DFT results

According to HSE06 (relaxed in HSE06), H_i defect in amorphous In-Ga-Zn oxide, cation ratio In:Ga:Zn = 1:3:2 (averaged across sites) (remark: a learned potential made the glass; not checked against measurements; the RPA puts such levels lower in energy) has a depth of the (+1/-1) level below the conduction band edge with only the hydride included in charge state -1 of -0.56 eV.
At the RPBE on rescaled r²SCAN geometries level, F interstitial migration in Ni₂Si in Pnma (remark: not checked against measurements) shows a classical migration barrier in the [010] direction (no zero-point correction) of 0.26 eV and an energy barrier for [010] diffusion with zero-point vibrational energy from r2SCAN of 0.25 eV.
According to r²SCAN, In on Ru's site at the I2 stacking fault on (0001) in Ru in P63/mmc (remark: not checked against measurements; the reference site may not be converged) has a ΔE_seg (site adjacent to the fault plane, nearest position, negative = segregation favored) of -0.831 eV.
According to transition-state theory on ωB97M-V//r²SCAN+rVV10, the reaction O-H* + Ru(tmm)(CO)3 → O-Ru(CO)3(tmm·H)* (Ru(tmm)(CO)3 = tricarbonyl(trimethylenemethane)ruthenium) at a full inhibitor layer of (dimethylamino)trimethylsilane (bound by SiMe3(NMe2) + H* → SiC3H9* + C2H7N; 3.0 per nm²), less one molecule per cell, on hydroxylated ZrO₂(1̄11) in the monoclinic phase, with 4.5 bridging OH/nm² (1.33 nm² supercell, gas pressure 10 Pa) (remark: not checked against measurements; with estimated vibrations) has an Arrhenius activation energy of the reaction from the adsorbed state at 250 °C of 1.52 eV, a log10 of the rate constant from the adsorbed state in s⁻¹ at 250 °C of -1.5, a log10 of the rate constant of the reverse reaction in s⁻¹ at 250 °C of 6.3 and a log10 of the site-normalized forward reaction rate in s⁻¹ at 250 °C, treating the reaction as irreversible of -6.7.
According to LAK on r²SCAN geometries, an In atom (bonded to 5 O; 3.61 Å from the defect) at an O vacancy (charge 0; the missing O was bonded to 2 Ga and 1 Zn; nearest metals Ga at 2.1 Å, Ga at 2.4 Å, Zn at 2.6 Å, In at 3.6 Å and In at 3.6 Å) in low-density a-InGaZnO₄ model with ρ = 4.75 g·cm⁻³ (remark: such values missed their lab check, which had only other elements; a learned potential made the glass) has a ¹¹⁵In quadrupolar coupling constant C_Q of 275 MHz.
According to rev-vdW-DF2, N₂H₄/Mo(110) (remark: this method missed its lab check on binding energies) has a Gibbs free energy change on adsorption (harmonic) at 200 °C and 10 Pa of -0.44 eV, a Gibbs free energy change on adsorption (harmonic) at 300 °C and 10 Pa of -0.19 eV and a Gibbs free energy change on adsorption (harmonic) at 400 °C and 10 Pa of 0.07 eV.
According to RPBE, Cu in Fm3̄m (under [100] uniaxial tensile stress) (remark: not checked against measurements; in r2SCAN an instability sets in before the peak) has a nominal tensile strain at the stress maximum of 35 %.
At the PBEsol on rescaled r²SCAN geometries level, cleavage along a (111) plane doped with Se at Al sites in Al in Fm3̄m (Se coverage 3.63 atoms nm⁻² or 1 per 4 primitive 1×1 cells, no net cell charge, cleavage through a 2.30 Å interlayer gap) (remark: not checked against measurements) shows a change in unrelaxed cleavage energy per Se atom with respect to the pristine crystal of -0.89 eV, an ideal cleavage strength (rigid separation, estimated at the opening where the r2SCAN stress peaks) of 9.22 GPa and a peak traction change Δσ_max/σ_max,0 relative to the pure crystal (estimated at the r²SCAN peak opening) of -24.1 %.
According to r²SCAN, an isolated [100] nanowire with a diameter of 0.8 nm, made of TaAs in I4₁md (10 atoms/cell, cell formula Ta₅As₅) has an average relaxation-induced bond strain with respect to the ideal as-cut geometry of 0.9 % and a largest center-to-center distance between atoms across the nanowire of 7.8 Å.
At the r²SCAN level, the Σ3 (112)[1-10] symmetric tilt grain boundary in diamond-cubic Si (remark: not checked against measurements; a lower structure may exist) shows a γGB of 0.426 J m-2 and a grain boundary excess volume per unit area of 0.39 Å.
According to ωB97M(2)//PBE0-D3(BJ), the gas-phase reaction MgCp2(NCMe) → MgCp2 + MeCN (NCMe: acetonitrile) (remark: not checked against measurements) has a DH_298 (bond dissociation enthalpy) of 16.9 kJ mol⁻¹.
At the scalar-relativistic r²SCAN level, an isolated neutral Ge–Tl atom pair (lowest state found, E_int/Vnn, with Vnn the nuclear repulsion energy) (remark: not checked against measurements; lacks spin-orbit coupling, which matters here) shows a V(r)/[Z₁Z₂e²/(4πε₀r)] at a separation of 1.8 Å of 0.000230, a V(r)/[Z₁Z₂e²/(4πε₀r)] at a separation of 2 Å of 5e-05, a V(r)/[Z₁Z₂e²/(4πε₀r)] at a separation of 2.2 Å of -6.54e-05 and a V(r)/[Z₁Z₂e²/(4πε₀r)] at a separation of 2.4 Å of -0.000127.
According to transition-state theory on optB88-vdW//r²SCAN+rVV10, the reaction [C6H5N]H* + Ru(EtCp)2 → [C6H5N]Ru(EtCp)* + EtCpH (Ru(EtCp)2 = bis(ethylcyclopentadienyl)ruthenium) at a full inhibitor layer of aniline (bound by aniline + OH* → C6H6N* + H2O; 3.6 per nm²) on wurtzite CoO(0001) with 5.7 bridging OH per nm² (a model of native cobalt oxide) (1.40 nm² supercell, gas pressure 10 Pa) (remark: not checked against measurements; from a constrained structure, not a true saddle; this method nearly closes the oxide's gap; with estimated vibrations) has a log10 of the rate constant from the adsorbed state in s⁻¹ at 250 °C of -38.2.
According to B3LYP-D4/C-PCM, the aqueous oxidation of the Ge-Ge bond of GeH2(GeH3)-GeH3 (a cluster model of germanium) by peracetic acid with HF (3 additional explicit water molecules, 1 M preassociated etchant, single-step oxidation) (remark: this method missed its lab check; B3LYP-D4 and ωB97M-V disagree, so the saddle may be misplaced; ωB97M-V's barriers for Ge and SiGe are far above those from measured etch rates) has a Gibbs free energy rise ΔG (25 °C, between the two barrier-defining points of ωB97M-V) of 117.4 kJ mol⁻¹.
At the TASK on r²SCAN geometries level, heavily C-doped Si₃Ge (P-4m2) with 0.694% substitution on the Si sublattice (2.5×10²⁰ cm⁻³) (ordered alloy, periodic array of neutral dopants, site beside 4 Si, at the undoped r2SCAN lattice, site symmetry -42m, no spin-orbit coupling) (remark: not checked against measurements; another form is close in energy, and other methods may prefer it) shows an electron–dopant coupling strength (RMS matrix element × cell volume, Δk = 0.38 Å⁻¹, 0.18 eV from the CB edge) of 40 eV Å³.
According to PBEsol ΔSCF on r²SCAN+rVV10 geometries, a C atom (bonded to 3 H and Si; one of 3 alike) of intact adsorbed SiMe3Cl on bare Co(0001) (coverage 1.19 per nm²) (remark: its lab check passed, but had no case like this; at best metastable, as a reacted form is lower; the hole is probably overscreened in this small cell) has a C 1s core-level binding energy relative to EF (calibrated against one experimental peak) of 284.30 eV.